Crystal  Symmetry  Case  Theory  Remark  Result
Ga3In4Sr  P4/mmm  neutral strontium monovacancy (VSr), calculated in a cell of 32 atoms  BEEF-vdW  -  density of states within about 0.4 eV of the Fermi level 0.349 states/eV per atom
Mo9W  P4/mmm  -  HSE06  -  calculated band gap 0.00 eV
MoTiC  -  film, in (11-20) orientation,, approximately 8 Å thick, with Zr on the outermost Ti sites  optB88-vdW  -  work function 3.18 eV
Y5Si3  I4/mcm  neutral nitrogen interstitial (N_i), calculated in a cell of 32 atoms  PBEsol  doubtful: it relaxed to a cell whose proportions differ from the given one's by over 8%  density of states within about 0.4 eV of the Fermi level 0.992 states/eV per atom